amorphous In-Zn oxide (In:Zn = 2:1), In atom (bonded to 5 O at 2.09 to 2.18 Å), defect-free, quenched sample 3
functional: HSE06 on r2SCAN geometries
remark: such values missed their lab check, which had only other elements; a learned potential made the glass
quadrupole coupling constant C_Q of ¹¹⁵In: -153 MHz

monoclinic diarsenic triselenide [P2_1/c, no. 14], W replacing As, 4e site, 3-fold Se coordination, ⟨d⟩ = 2.43 Å
functional: r2SCAN+rVV10
remark: this charge state isn't settled
Q_Bader(W), q = -1: 1.31 e

amorphous indium gallium zinc oxide with an atomic ratio of In:Ga:Zn = 2:1:3, O atom (bonded to 2 In, 1 Ga and 1 Zn; 3.82 Å from the defect) at interstitial H (charge +1; as a hydroxyl; nearest metals Zn at 2.4 Å, In at 2.5 Å, Zn at 2.7 Å, In at 2.7 Å and Ga at 3.0 Å)
functional: DFT-r2SCAN
remark: such values missed their lab check; a learned potential made the glass; includes a lasting rearrangement of the glass
C_Q (e²qQ/h) of ¹⁷O: 3.60 MHz
EFG tensor asymmetry: 0.76

transition state of the gas-phase ligand exchange Ru(acac)3 + BH3 → RuH(acac)2 + BH2OC(CH3)(CHC(CH3)(O)), doublet path, step 1 of 2; acac: acetylacetonate
functional: ωB97X-D3(BJ)
interatomic distance R(Ru-O) for the bond cleaved during the reaction: 2.08 Å
Mayer bond order for the ruthenium–oxygen bond that undergoes cleavage in the reaction: 0.63
interatomic distance R(B-H) for the bond cleaved during the reaction: 1.24 Å
Mayer bond order for the boron–hydrogen bond that undergoes cleavage in the reaction: 0.79
d(Ru–H) for the bond formed by the reaction: 2.11 Å
Ru-H MBO (bond formed on reaction): 0.23

the reaction Al(CH3O)(CH3)2* → Al(CH3)2* + CH3O* on Al-terminated D023-ZrAl3(110)
functional: rev-vdW-DF2
remark: this method missed its lab check
activation energy from the adsorbed reactant: 0.56 eV
transition-state level on the energy profile, with the gas-phase reactant as zero: -1.38 eV

amorphous In-Ga-Zn oxide (In:Ga:Zn = 10:1:1), H atom (of a hydroxyl; nearest O at 0.968 and 2.60 Å; its O has Zn at 2.05 Å (which has 5 O), In at 2.26 Å (6 O), In at 2.27 Å (6 O)) at interstitial H (charge +1; as a hydroxyl; nearest metals Zn at 2.5 Å, In at 2.7 Å, In at 2.8 Å, In at 2.8 Å and In at 3.4 Å)
functional: HSE06 on r2SCAN geometries
remark: such values missed their lab check, which had only other elements; a learned potential made the glass
C_Q (e²qQ/h) of ²H: 0.299 MHz
EFG tensor asymmetry: 0.03

the gas-phase reaction HfCp2Cl2 + SiH(OSiH3)3 → HfHCpCl2 + Si(OSiH3)3(cyclo[CHCHCHCHCH]), second reactant: a molecular model of a hydride; surface modeled: silica
functional: transition-state theory with Eckart tunneling on PW6B95-D3(BJ)//ωB97X-D3(BJ)
remark: not checked against measurements
log10(k_∞/cm³ molecule⁻¹ s⁻¹) at 100 °C: -39.6
log10(k_∞/cm³ molecule⁻¹ s⁻¹) at 200 °C: -34.8
log10(k_∞/cm³ molecule⁻¹ s⁻¹) at 300 °C: -31.6
log10(k_∞/cm³ molecule⁻¹ s⁻¹) at 400 °C: -29.3

bulk Al2O3 [R-3c], etch reaction 1/2 Al2O3(s) + 3 CH3SH(g) → Al(SCH3)3(g) + 1.5 H2O(g)
functional: r2SCAN+rVV10
overall reaction energy, normalized per atom removed: 3.17 eV

the reaction cyclo[CH(SiCl)CHCHCHCH]* → cyclo[CH(Si)CHCHCHCH]* + Cl* on Ni/Si-terminated NiSi(010) (axes b < a < c)
functional: harmonic transition-state theory on RPBE//rev-vdW-DF2
common logarithm of the rate constant of the back reaction in s⁻¹ per site, at 300 °C and unit coverages: 9.3

C-type scandium sesquioxide, Sc vacancy defect, Sc sublattice position coordinated by 6 O atoms, mean separation 2.12 Å, total spin magnetization 1 μB (charge state +2), 0 μB (charge state +1)
functional: HISS
remark: the same atoms are lower as another defect; the spin is unsure; may be a broken-symmetry spin state; this method missed its lab check
(2+/+) charge transition level above the VBM: 1.27 eV
(2+/+) charge transition level below the CBM: 5.38 eV

bare Mo(110) slab, surface Mo atom (bonded to 10 Mo, and to N of the adsorbate; 0.2 Å above the adsorbate-free surface's top heavy atom) beside intact adsorbed Mo(NMe2)4, coverage 0.89 × 10¹⁴ cm⁻²
functional: r2SCAN+rVV10
remark: partly dissociated, with a bond stretched by over 18%
Mo-Mo bond length (min): 2.68 Å
longest Mo–Mo bond length: 3.21 Å
Mo–N bond length to the adsorbate: 2.17 Å

pristine AlN(10-10), surface N atom (bonded to 3 Al, and to C of the adsorbate; 0.1 Å above the adsorbate-free surface's top heavy atom; one of 2 alike) beside reacted dicobalt hexacarbonyl tert-butylacetylene (rearranged), coverage 0.59 × 10¹⁴ cm⁻²
functional: HSE06 ΔSCF on r2SCAN+rVV10 geometries
remark: its lab check passed, but had no case like this; other products may be lower
BE(N 1s) relative to E_vac of the surface prior to adsorption (single-line experimental calibration): 403.08 eV
E_B(N 1s) − E_B(substrate N 1s): 1.96 eV

4-atom Zn cluster on CH3-terminated Si(111), with one CH3 per top-layer Si atom, unreacted on the surface
functional: DFT-PBEsol
remark: the same calculation in r2SCAN+rVV10 missed its lab check
flat-lying to heaped or upright conversion energy: -0.62 eV

Si-N bond cleavage in SiH(OH)2-NHSiH3 (silicon nitride cluster model) by HO2⁻ in water, O-O bond of HO2⁻ retained, 3 added explicit waters, c(etchant) = 1 mol/L, along the associative path
functional: PBE0-D3(BJ)/SMD//B3LYP-D4
remark: this method missed its lab check; the change with temperature is unreliable; ωB97M-V's Si-N barriers are far below those from measured etch rates
log10 of the per-bond transition state theory rate in s⁻¹ at 80 °C in 1 M etchant: 6.9

ζ-diniobium pentoxide, Cr at an interstitial site, Δμ_i = 0 for all elements, relative to the elemental phases
functional: DFT-HSE06
remark: a lower state may be missing; a hybrid suits this metal reservoir poorly; not checked against measurements
defect formation energy at mid-gap: -5.11 eV
energetically most favorable charge state, Fermi level halfway between VBM and CBM: 3 e
defect formation energy at the valence band maximum (q = +5): -13.47 eV
defect formation energy at the valence band maximum (q = +4): -12.57 eV
defect formation energy at the valence band maximum (q = +3): -11.23 eV
defect formation energy at the valence band maximum (q = +2): -7.51 eV

Si0.5Ge0.5(100)-(2×1), with one Cl on each dimer atom, Si atom (in SiH3; bonded to 3 H, and to Ge of the surface) of reacted Si2H6 (split into ClH3Si (with Cl from the slab, with no bond to the surface) and SiH3 (on Ge)), coverage 0.82 per nm²
functional: r2SCAN ΔSCF on r2SCAN+rVV10 geometries
remark: not checked against measurements; one random arrangement of the alloy; other products may be lower
Si 2p3/2 core-level shift with respect to Si bound to 3 H and another Si in gaseous Si2H6: -1.05 eV
initial-state contribution to the Si 2p3/2 core-level shift relative to Si bonded to 3 H and Si in gas-phase Si2H6: 1.06 eV
final-state contribution to the Si 2p3/2 core-level shift relative to Si bonded to 3 H and Si in gas-phase Si2H6: -2.11 eV